With PBE0-D3(BJ)//ωB97X-D3(BJ), we obtain for the gas-phase reaction Hf(CH3)2Cp2 + Si(OH)3(Si(OH)3) → Hf(Si(OH)3)(CH3)2Cp + Si(OH)3(cyclo[CHCHCHCHCH]) (second reactant: a molecular model of an oxygen vacancy, which is an Si-Si bond; surface modeled: silica) (remark: not checked against measurements; the saddle lies below the separated products; another of the model's groups binds in the highest saddle, which may lie too low; part of the path wasn't followed, so the barrier may be higher; a far lower saddle may exist) an enthalpy of activation at 298 K (singlet pathway, from separated reactants) of 119.9 kJ/mol.
Calculations on Pbcn-phase HfO2 with Y and V substituting 9.38% and 9.38% of the cations, respectively (0 GPa, Hf26Y3V3O64 quasirandom supercell, single configuration) with HSE06 on r2SCAN+rVV10 geometries (remark: not checked against measurements) yield a theoretical Eg (counting any defect levels) of 3.65 eV.